DFT (r2SCAN) gives LaCuPb [P63/mmc] (r2SCAN-optimized geometry) a ballistic conductance per area (across the (0001) plane) of 0.0757 ×10¹⁵ S/m², a ballistic conductance per area (across the (10-10) plane) of 0.127 ×10¹⁵ S/m², a ballistic conductance per area (across the (11-20) plane) of 0.130 ×10¹⁵ S/m² and a ballistic conductance per area (across the (10-11) plane) of 0.122 ×10¹⁵ S/m².

LAK predicts that MoP [P-6m2] (remark: not checked against measurements) has a ballistic conductance per area (across the (0001) plane) of 0.726 ×10¹⁵ S/m², a ballistic conductance per area (across the (10-10) plane) of 0.580 ×10¹⁵ S/m², a ballistic conductance per area (across the (11-20) plane) of 0.585 ×10¹⁵ S/m², a ballistic conductance per area (across the (10-11) plane) of 0.670 ×10¹⁵ S/m² and a ballistic conductance per area (mean over all planes) of 0.644 ×10¹⁵ S/m².

hybrid DFT (HSE06) gives Ni3Sn [P63/mmc] (remark: not checked against measurements; this method has a lower state, which isn't used) a ballistic conductance per area (across the (0001) plane) of 0.855 ×10¹⁵ S/m², a ballistic conductance per area (across the (10-10) plane) of 0.474 ×10¹⁵ S/m², a ballistic conductance per area (across the (11-20) plane) of 0.495 ×10¹⁵ S/m², a ballistic conductance per area (across the (10-11) plane) of 0.692 ×10¹⁵ S/m² and a ballistic conductance per area (mean over all planes) of 0.614 ×10¹⁵ S/m².

r2SCAN+SOC predicts that LaRu3B2 [P6/mmm] (r2SCAN-optimized geometry) has a ballistic conductance per area (across the (0001) plane) of 0.722 ×10¹⁵ S/m², a ballistic conductance per area (across the (10-10) plane) of 0.614 ×10¹⁵ S/m², a ballistic conductance per area (across the (11-20) plane) of 0.612 ×10¹⁵ S/m² and a ballistic conductance per area (across the (10-11) plane) of 0.731 ×10¹⁵ S/m².

DFT (r2SCAN) predicts that ScCuSi [P-62m] (r2SCAN-optimized geometry) has a ballistic conductance per area (across the (0001) plane) of 0.227 ×10¹⁵ S/m², a ballistic conductance per area (across the (10-10) plane) of 0.136 ×10¹⁵ S/m², a ballistic conductance per area (across the (11-20) plane) of 0.132 ×10¹⁵ S/m² and a ballistic conductance per area (across the (10-11) plane) of 0.204 ×10¹⁵ S/m².

LAK gives CaNi2As2 [I4/mmm] (r2SCAN-optimized geometry) a ballistic conductance per area (across the (001) plane) of 0.695 ×10¹⁵ S/m², a ballistic conductance per area (across the (100) plane) of 0.549 ×10¹⁵ S/m², a ballistic conductance per area (across the (110) plane) of 0.545 ×10¹⁵ S/m², a ballistic conductance per area (across the (101) plane) of 0.582 ×10¹⁵ S/m² and a ballistic conductance per area (across the (111) plane) of 0.564 ×10¹⁵ S/m².

DFT (r2SCAN) predicts that Ba3Pt4Al4 [Cmcm] (r2SCAN structure, axes b < a < c) has a ballistic conductance per area (across the (111) plane) of 0.261 ×10¹⁵ S/m².

r2SCAN+SOC gives alpha-NaHg (geometry optimized at the r²SCAN level, axis convention c < a < b) a ballistic conductance per area (across the (111) plane) of 0.404 ×10¹⁵ S/m².

hybrid DFT (HSE06) predicts that Lu2ReC2 [Pnma] (DFT-r2SCAN optimised structure, b_0 < a_0 < c_0) has a ballistic conductance per area (across the (111) plane) of 0.311 ×10¹⁵ S/m².

LAK gives CaPtGa [Pnma] (r2SCAN structure, axes b < a < c) a ballistic conductance per area (across the (001) plane) of 0.384 ×10¹⁵ S/m², a ballistic conductance per area (across the (100) plane) of 0.484 ×10¹⁵ S/m², a ballistic conductance per area (across the (010) plane) of 0.621 ×10¹⁵ S/m², a ballistic conductance per area (across the (110) plane) of 0.615 ×10¹⁵ S/m², a ballistic conductance per area (across the (101) plane) of 0.460 ×10¹⁵ S/m² and a ballistic conductance per area (across the (011) plane) of 0.568 ×10¹⁵ S/m².

r2SCAN+SOC predicts that Hf3As2 [Pnma] (structure optimized with r2SCAN, axes chosen so that a > c > b) has a ballistic conductance per area (across the (111) plane) of 0.207 ×10¹⁵ S/m².

hybrid DFT (HSE06) gives cubic antiperovskite Ca3AuN (r2SCAN-optimized geometry) a ballistic conductance per area (across the (001) plane) of 0.321 ×10¹⁵ S/m², a ballistic conductance per area (across the (110) plane) of 0.375 ×10¹⁵ S/m² and a ballistic conductance per area (across the (111) plane) of 0.405 ×10¹⁵ S/m².

DFT (r2SCAN) gives T′-La2PdO4 (r2SCAN-optimized geometry) (remark: it has a gap, or nearly one, in some functional, so may be no metal) a ballistic conductance per area (across the (001) plane) of 0.00848 ×10¹⁵ S/m², a ballistic conductance per area (across the (100) plane) of 0.206 ×10¹⁵ S/m², a ballistic conductance per area (across the (110) plane) of 0.219 ×10¹⁵ S/m², a ballistic conductance per area (across the (101) plane) of 0.196 ×10¹⁵ S/m² and a ballistic conductance per area (across the (111) plane) of 0.214 ×10¹⁵ S/m².

RPBE predicts that hcp Mg (remark: not checked against measurements) has a ballistic conductance per area (across the (0001) plane) of 0.773 ×10¹⁵ S/m², a ballistic conductance per area (across the (10-10) plane) of 0.746 ×10¹⁵ S/m², a ballistic conductance per area (across the (11-20) plane) of 0.756 ×10¹⁵ S/m², a ballistic conductance per area (across the (10-11) plane) of 0.768 ×10¹⁵ S/m² and a ballistic conductance per area (mean over all planes) of 0.775 ×10¹⁵ S/m².

LAK gives Cr3Si-type Nb3Al (r2SCAN-optimized geometry) (remark: the lattice has imaginary phonons at 295 K in one or more functionals) a ballistic conductance per area (across the (001) plane) of 0.956 ×10¹⁵ S/m², a ballistic conductance per area (across the (110) plane) of 1.02 ×10¹⁵ S/m² and a ballistic conductance per area (across the (111) plane) of 1.05 ×10¹⁵ S/m².

LAK gives CuAu-type NaBi (r2SCAN-optimized geometry) (remark: without dispersion, so weakly bound layers or chains may lie too far apart; the lattice has imaginary phonons at 295 K in one or more functionals) a ballistic conductance per area (across the (001) plane) of 0.253 ×10¹⁵ S/m², a ballistic conductance per area (across the (100) plane) of 0.670 ×10¹⁵ S/m², a ballistic conductance per area (across the (110) plane) of 0.758 ×10¹⁵ S/m², a ballistic conductance per area (across the (101) plane) of 0.573 ×10¹⁵ S/m² and a ballistic conductance per area (across the (111) plane) of 0.708 ×10¹⁵ S/m².

hybrid DFT (HSE06) gives RuSb [Pnma] (DFT-r2SCAN optimised structure, b_0 < a_0 < c_0) a ballistic conductance per area (across the (001) plane) of 0.501 ×10¹⁵ S/m², a ballistic conductance per area (across the (100) plane) of 0.504 ×10¹⁵ S/m², a ballistic conductance per area (across the (010) plane) of 0.653 ×10¹⁵ S/m², a ballistic conductance per area (across the (110) plane) of 0.635 ×10¹⁵ S/m², a ballistic conductance per area (across the (101) plane) of 0.472 ×10¹⁵ S/m² and a ballistic conductance per area (across the (011) plane) of 0.652 ×10¹⁵ S/m².

LAK predicts that Pt2NiGe [Fmmm] (relaxed using the r2SCAN functional, a the shortest axis and c the longest) has a ballistic conductance per area (across the (001) plane) of 0.162 ×10¹⁵ S/m², a ballistic conductance per area (across the (100) plane) of 0.154 ×10¹⁵ S/m², a ballistic conductance per area (across the (010) plane) of 0.181 ×10¹⁵ S/m², a ballistic conductance per area (across the (110) plane) of 0.180 ×10¹⁵ S/m², a ballistic conductance per area (across the (101) plane) of 0.167 ×10¹⁵ S/m² and a ballistic conductance per area (across the (011) plane) of 0.179 ×10¹⁵ S/m².

DFT (r2SCAN) predicts that Pd2Tl [Pnma] (DFT-r2SCAN optimised structure, b_0 < a_0 < c_0) has a ballistic conductance per area (across the (001) plane) of 0.610 ×10¹⁵ S/m², a ballistic conductance per area (across the (100) plane) of 0.332 ×10¹⁵ S/m², a ballistic conductance per area (across the (010) plane) of 0.527 ×10¹⁵ S/m², a ballistic conductance per area (across the (110) plane) of 0.473 ×10¹⁵ S/m², a ballistic conductance per area (across the (101) plane) of 0.438 ×10¹⁵ S/m² and a ballistic conductance per area (across the (011) plane) of 0.589 ×10¹⁵ S/m².

LAK predicts that NaIrO3 [Cmcm] (geometry optimized at the r²SCAN level, axis convention a < c < b) has a ballistic conductance per area (across the (001) plane) of 0.438 ×10¹⁵ S/m², a ballistic conductance per area (across the (100) plane) of 0.664 ×10¹⁵ S/m², a ballistic conductance per area (across the (010) plane) of 0.0440 ×10¹⁵ S/m², a ballistic conductance per area (across the (110) plane) of 0.636 ×10¹⁵ S/m², a ballistic conductance per area (across the (101) plane) of 0.678 ×10¹⁵ S/m² and a ballistic conductance per area (across the (011) plane) of 0.361 ×10¹⁵ S/m².

LAK predicts that Lu3Pt4 [R-3] (r2SCAN-optimized geometry) has a ballistic conductance per area (across the (0001) plane) of 0.317 ×10¹⁵ S/m², a ballistic conductance per area (across the (10-10) plane) of 0.295 ×10¹⁵ S/m², a ballistic conductance per area (across the (11-20) plane) of 0.296 ×10¹⁵ S/m² and a ballistic conductance per area (across the (10-11) plane) of 0.315 ×10¹⁵ S/m².

hybrid DFT (HSE06) gives Pt3Bi2Se2 [I213] (r2SCAN-optimized geometry) a ballistic conductance per area (across the (001) plane) of 0.233 ×10¹⁵ S/m², a ballistic conductance per area (across the (110) plane) of 0.228 ×10¹⁵ S/m² and a ballistic conductance per area (across the (111) plane) of 0.230 ×10¹⁵ S/m².

hybrid DFT (HSE06) gives Li2RhAl [F-43m] (r2SCAN-optimized geometry) a ballistic conductance per area (across the (001) plane) of 0.819 ×10¹⁵ S/m², a ballistic conductance per area (across the (110) plane) of 0.770 ×10¹⁵ S/m² and a ballistic conductance per area (across the (111) plane) of 0.779 ×10¹⁵ S/m².

r2SCAN+SOC predicts that LaPt2B2C [I4/mmm] (r2SCAN-optimized geometry) has a ballistic conductance per area (across the (001) plane) of 0.460 ×10¹⁵ S/m², a ballistic conductance per area (across the (100) plane) of 0.503 ×10¹⁵ S/m², a ballistic conductance per area (across the (110) plane) of 0.531 ×10¹⁵ S/m², a ballistic conductance per area (across the (101) plane) of 0.500 ×10¹⁵ S/m² and a ballistic conductance per area (across the (111) plane) of 0.528 ×10¹⁵ S/m².

LAK predicts that Mg3In [P63/mmc] (r2SCAN-optimized geometry) has a ballistic conductance per area (across the (0001) plane) of 0.738 ×10¹⁵ S/m², a ballistic conductance per area (across the (10-10) plane) of 0.702 ×10¹⁵ S/m², a ballistic conductance per area (across the (11-20) plane) of 0.722 ×10¹⁵ S/m² and a ballistic conductance per area (across the (10-11) plane) of 0.743 ×10¹⁵ S/m².

DFT (r2SCAN) predicts that La2PI2 [P-3m1] (r2SCAN-optimized geometry) (remark: without dispersion, so weakly bound layers or chains may lie too far apart) has a ballistic conductance per area (across the (0001) plane) of 0.0273 ×10¹⁵ S/m², a ballistic conductance per area (across the (10-10) plane) of 0.248 ×10¹⁵ S/m², a ballistic conductance per area (across the (11-20) plane) of 0.251 ×10¹⁵ S/m² and a ballistic conductance per area (across the (10-11) plane) of 0.236 ×10¹⁵ S/m².

hybrid DFT (HSE06) gives Ni2ZrAl [Fm-3m] (remark: not checked against measurements; the lattice has imaginary phonons at 295 K in one or more functionals; this method has a lower state, which isn't used) a ballistic conductance per area (across the (001) plane) of 0.675 ×10¹⁵ S/m², a ballistic conductance per area (across the (110) plane) of 0.749 ×10¹⁵ S/m², a ballistic conductance per area (across the (111) plane) of 0.805 ×10¹⁵ S/m² and a ballistic conductance per area (mean over all planes) of 0.752 ×10¹⁵ S/m².

LAK gives θ-CuGa2 (remark: not checked against measurements) a ballistic conductance per area (across the (001) plane) of 0.564 ×10¹⁵ S/m², a ballistic conductance per area (across the (100) plane) of 0.757 ×10¹⁵ S/m², a ballistic conductance per area (across the (110) plane) of 0.787 ×10¹⁵ S/m², a ballistic conductance per area (across the (101) plane) of 0.724 ×10¹⁵ S/m², a ballistic conductance per area (across the (111) plane) of 0.775 ×10¹⁵ S/m² and a ballistic conductance per area (mean over all planes) of 0.715 ×10¹⁵ S/m².

r2SCAN+SOC predicts that YCuPb [P63mc] (r2SCAN-optimized geometry) has a ballistic conductance per area (across the (0001) plane) of 0.0615 ×10¹⁵ S/m², a ballistic conductance per area (across the (10-10) plane) of 0.101 ×10¹⁵ S/m², a ballistic conductance per area (across the (11-20) plane) of 0.104 ×10¹⁵ S/m² and a ballistic conductance per area (across the (10-11) plane) of 0.0950 ×10¹⁵ S/m².

r2SCAN+SOC gives K6ZnBi5 [Pmmn] (geometry optimized at the r²SCAN level, axis convention a < c < b) (remark: without dispersion, so weakly bound layers or chains may lie too far apart; its Fermi surface is small, so slight doping could change this greatly) a ballistic conductance per area (across the (111) plane) of 0.0769 ×10¹⁵ S/m².

r2SCAN+SOC predicts that CaPtP [Pmc21] (r2SCAN structure, axes a < c < b) (remark: its Fermi surface is small, so slight doping could change this greatly; it has a gap, or nearly one, in some functional, so may be no metal) has a ballistic conductance per area (across the (001) plane) of 0.0201 ×10¹⁵ S/m², a ballistic conductance per area (across the (100) plane) of 0.0332 ×10¹⁵ S/m², a ballistic conductance per area (across the (010) plane) of 0.0331 ×10¹⁵ S/m², a ballistic conductance per area (across the (110) plane) of 0.0331 ×10¹⁵ S/m², a ballistic conductance per area (across the (101) plane) of 0.0304 ×10¹⁵ S/m² and a ballistic conductance per area (across the (011) plane) of 0.0268 ×10¹⁵ S/m².

r2SCAN+SOC predicts that YRh3Si2 [Imma] (geometry optimized at the r²SCAN level, axis convention c < a < b) has a ballistic conductance per area (across the (111) plane) of 0.204 ×10¹⁵ S/m².